DFT results

As₂Ca₂CuPt (10-12) surface (space group P-6m2, #187)
functional: r2SCAN meta-GGA
r2SCAN molecular adsorption energy of CH₄: -0.15 eV

NiPt₂Te₂ (10-17) surface (space group R-3m, #166)
functional: learned potential, on a structure that it relaxed and DFT didn't
MLIP adsorption energy of H (MLIP-relaxed structure, no DFT relaxation): -0.05 eV

PtTe₄ (space group P4/nbm, #125)
functional: r2SCAN+D4
ΔHf: 0.19 eV/atom

3C-CSi
functional: a search for surface states (r2SCAN)
calculated surface band gap: 0.61 eV

CaLu5Sc5SiO18 (space group Pc)
functional: r2SCAN0
net magnetization: 0.00 μ_B/atom

Se₂Zn (space group P4₂/m, #84)
functional: HSE06 hybrid DFT
calculated band gap: 1.59 eV

cubic perovskite BaO₃Ru (space group Pm-3m, #221)
functional: r2SCAN meta-GGA
shear modulus: 100 GPa
Young's modulus: 252 GPa

Li₃S₄V (space group I-42m, #121)
functional: r2SCAN meta-GGA
atomic volume: 20.6 A^3/atom

K2NaBiO4 (space group P2/c)
functional: HSE06 hybrid DFT
calculated direct band gap: 2.77 eV
calculated Eg^SOC: 2.75 eV

CoGeH₂U (space group P6₃/mmc, #194)
functional: DFT (PBEsol)
shear modulus: 62 GPa
Young's modulus: 164 GPa

GeSc₂Se₄ (space group Fd-3m, #227)
functional: r2SCAN+rVV10, harmonic
min. optical phonon freq. at Γ (DFT-r2SCAN, neg. if imag.): 70 1/cm
frequency of the top phonon branch at Γ at the r2SCAN level, ignoring LO-TO splitting: 285 1/cm
softest cell-doubling zone-boundary phonon in r2SCAN (imaginary frequencies given as negative): -13 1/cm
r2SCAN imaginary soft-mode frequency (most negative value, 0 if none): -13 1/cm
max. phonon freq. (r2SCAN): 285 1/cm

BiRh₄Sc₃Te₃Ti (210) surface (space group P-43m, #215)
functional: r2SCAN+rVV10
remark: may be polar
γ_surf: 1.53 J m⁻²

AgBa₂Si₃ (space group Fddd, #70)
functional: r2SCAN meta-GGA
net magnetization: 0.00 μ_B/atom

NTe₂Zr₂ (0001) surface (space group P-3m1, #164)
functional: r2SCAN meta-GGA
work function: 4.89 eV

Cu₉In₂Sr (100) surface (space group P4/mbm, #127)
functional: r2SCAN meta-GGA
remark: on the Cu side of (100), N next to Cu and Sr, H to Cu
ΔE‡_diss from NH₃(g) (r²SCAN): 0.24 eV
dissociation barrier of adsorbed NH₃ (r2SCAN): 1.01 eV
TS energy for NH₃ bond scission calculated with the r2SCAN meta-GGA: 0.24 eV
adsorption energy ΔE_ads of NH₃ dissociated into neighboring fragments, calculated with r2SCAN: -1.01 eV

Al₂Ca₂Ge₂Te (space group P3m1, #156)
functional: r2SCAN meta-GGA
net magnetization: 0.00 μ_B/atom